Calculated properties

Crystal, Case, Theory, Remark, Result
SiH3Cl* → SiH2Cl* + H* on the Si-terminated NiSi2(111) surface, -, r2SCAN+rVV10//rev-vdW-DF2, the same calculation in rev-vdW-DF2 missed its lab check, activation barrier from the adsorbed reactant 0.56 eV; energy of the transition state relative to the gas-phase reactant 0.26 eV
reaction Ru(cod)(CO)3* → Ru(cod)(CO)2* + CO* on Ru(0001), "cod: 1,5-cyclooctadiene", r2SCAN+rVV10//rev-vdW-DF2, the same calculation in rev-vdW-DF2 missed its lab check; a ligand is bound by another atom than usual; the saddle is mainly another motion than the bond's breaking, activation barrier from the adsorbed reactant 0.07 eV
"H loss from cyclo[C(CHCH)CCHCHCH]* to the surface, giving cyclo[C(CCH)CCHCHCH]* + H*, on Rh(211)", -, RPBE//rev-vdW-DF2, -, activation barrier from the adsorbed reactant 0.53 eV
bond scission of adsorbed CCO that gives C2* and O* on iridium (211), -, optB88-vdW//rev-vdW-DF2, the same calculation in rev-vdW-DF2 missed its lab check, activation barrier from the adsorbed reactant 1.70 eV
Al(CH3CH(CH3)O)Cl* → Al(CH3CH(CH3)O)* + Cl* on Al-terminated Al3Ti(110), -, rev-vdW-DF2, this method missed its lab check; the top lies below the separated reactants or products, activation barrier from the adsorbed reactant 0.89 eV
the reaction chain-C6* → CCCC* + C2* on Ni-terminated δ-Ni2Si(100) (axes b < a < c), chain-C6: a chain of bare carbon atoms, r2SCAN+rVV10//rev-vdW-DF2, the same calculation in rev-vdW-DF2 missed its lab check, activation barrier from the adsorbed reactant 1.29 eV
RuCl(CO)_ads → RuCl_ads + CO_ads step on the Ru/Si-terminated surface of CsCl-type RuSi(110), -, r2SCAN+rVV10//rev-vdW-DF2, the same calculation in rev-vdW-DF2 missed its lab check, activation barrier from the adsorbed reactant 0.88 eV
reaction AlCpI2* → AlCpI* + I* on Al-terminated θ-CuAl2(001), -, RPBE//rev-vdW-DF2, an adsorbate has partly split, activation barrier from the adsorbed reactant 0.17 eV
dissociation of adsorbed CHNH into adsorbed CH and NH on Si-terminated C49 TiSi2(021) (lattice parameters a < c < b), -, optB88-vdW//rev-vdW-DF2, the same calculation in rev-vdW-DF2 missed its lab check, activation barrier from the adsorbed reactant 0.64 eV
bond scission of adsorbed CH3C(C)O that gives CH2C(C)O* and H* on molybdenum (110), -, optB88-vdW//rev-vdW-DF2, the same calculation in rev-vdW-DF2 missed its lab check, activation barrier from the adsorbed reactant 0.65 eV
Al(N(CH3)2)Br* → Al(N(CH3)2)* + Br* on Al-terminated Al3Ta(110), -, rev-vdW-DF2, this method missed its lab check; the top lies below the separated reactants or products, activation barrier from the adsorbed reactant 0.62 eV
SiCl2F2* → SiClF2* + Cl* on the Si-terminated CoSi2(111) surface, -, r2SCAN+rVV10//rev-vdW-DF2, the same calculation in rev-vdW-DF2 missed its lab check, activation barrier from the adsorbed reactant 1.00 eV; energy of the transition state relative to the gas-phase reactant 0.65 eV
splitting of CH3CH(CH3)NCCHNC(CH3)CH3* into CH3CH(CH3)NCCHN* + CH3CCH3* on the mixed cobalt/silicon-terminated CoSi(100) surface, -, r2SCAN+rVV10//rev-vdW-DF2, the same calculation in rev-vdW-DF2 missed its lab check; the slab's lower magnetic state isn't used, activation barrier from the adsorbed reactant 1.50 eV; energy of the transition state relative to the gas-phase reactant -2.57 eV
reaction (Cp)* → cyclo[CCHCHCHCH]* + H* on Si-terminated TiSi(210) (axes b < c < a), -, optB88-vdW//rev-vdW-DF2, the same calculation in rev-vdW-DF2 missed its lab check, activation barrier from the adsorbed reactant 1.56 eV
"elementary step *SiHOC(CH3)(CHC(CH3)(O)) → *acac + *SiH over PtSi(011) (Si-terminated, cell with b < a < c)", acac: acetylacetonate, RPBE//rev-vdW-DF2, a much lower path may exist, activation barrier from the adsorbed reactant 1.41 eV
H loss from adsorbed CH3C(CH2)NH2 to give CH2C(CH2)NH2* and H* on β-Mo2N(001) with Mo/N termination, -, RPBE//rev-vdW-DF2, -, activation barrier from the adsorbed reactant 0.60 eV; energy of the transition state relative to the gas-phase reactant -0.14 eV
the reaction Ta(CH3O)5* → Ta(CH3O)4* + CH3O* on Si-terminated TaSi2(10-12), -, r2SCAN+rVV10//rev-vdW-DF2, the same calculation in rev-vdW-DF2 missed its lab check; the top lies below the separated reactants or products, activation barrier from the adsorbed reactant -0.01 eV; energy of the transition state relative to the gas-phase reactant -2.06 eV
Al–C2H5 bond cleavage in Al(Me-amd)(C2H5)* to give Al(Me-amd)* and C2H5* on the Al/Ni-terminated (110) surface of NiAl, "Me-amd: N,N'-dimethylacetamidinate", optB88-vdW//rev-vdW-DF2, the same calculation in rev-vdW-DF2 missed its lab check, activation barrier from the adsorbed reactant 0.86 eV
"SiHOC(CH3)(CHC(CH3)(O))_ad → acac_ad + SiH_ad on RhSi(011) (MnP prototype, Si termination, b < a < c)", acac: acetylacetonate, optB88-vdW//rev-vdW-DF2, the same calculation in rev-vdW-DF2 missed its lab check, activation barrier from the adsorbed reactant 1.43 eV
bond scission of adsorbed CH3C(CH)(CH3)NH2 that gives CH3C(C)(CH3)NH2* and H* on nickel (111), -, r2SCAN+rVV10//rev-vdW-DF2, the same calculation in rev-vdW-DF2 missed its lab check, activation barrier from the adsorbed reactant 0.47 eV
the reaction SiH2SiH2* → 2 SiH2* on Si-terminated NbSi2(10-12), -, optB88-vdW//rev-vdW-DF2, the same calculation in rev-vdW-DF2 missed its lab check; an adsorbate has partly split, activation barrier from the adsorbed reactant 0.31 eV
splitting of CH3NH2* into CH3* + NH2* on the mixed hafnium/nitrogen-terminated HfN(100) surface, -, optB88-vdW//rev-vdW-DF2, the same calculation in rev-vdW-DF2 missed its lab check; the program warned about an electronic state, activation barrier from the adsorbed reactant 1.43 eV; energy of the transition state relative to the gas-phase reactant 0.15 eV
reaction Al(EtCp)Cl2* → Al(EtCp)Cl* + Cl* on Al/Co-terminated CoAl(110), -, optB88-vdW//rev-vdW-DF2, the same calculation in rev-vdW-DF2 missed its lab check, activation barrier from the adsorbed reactant 0.11 eV; energy of the transition state relative to the gas-phase reactant -2.94 eV
splitting of chemisorbed C2H5 into adsorbed C2H4 and a hydrogen adatom on Si-terminated MoSi2(112) with the tetragonal structure, -, rev-vdW-DF2, this method missed its lab check, activation barrier from the adsorbed reactant 1.82 eV
bond scission of adsorbed CH3C(N)NCHO that gives CH3C(N)NCO* and H* on copper (111), -, r2SCAN+rVV10//rev-vdW-DF2, the same calculation in rev-vdW-DF2 missed its lab check, activation barrier from the adsorbed reactant 1.23 eV